Calculated properties

| crystal | symmetry | functional | crystallographic density Dx [g cm⁻³] | decomposition energy ΔEd (compound minus competing phases) [meV/atom] | cohesive energy [eV/atom] |
|---|---|---|---|---|---|
| Li₂TiCl₆ | R3̄, no. 148 | r²SCAN+rVV10 | 2.42 | -5 | 3.78 |